Simulation summary

| Compound | Symmetry | System | Functional | Remark | Distance H···O (to the nearest acceptor that the O-H faces) [Å] | Distance O···O (to the nearest acceptor that the O-H faces) [Å] | Angle O-H···O (to the nearest acceptor that the O-H faces) [degrees] |
|---|---|---|---|---|---|---|---|
| tetragonal strontium titanate | I4/mcm | Mg_Ti–H_i pair, charge -1, Cs symmetry, atom: the defect's H, with 1 O, 1 Mg and 2 Sr as neighbours | r²SCAN | the perfect host has unstable modes in r2SCAN | 1.85 | 2.7 | 145 |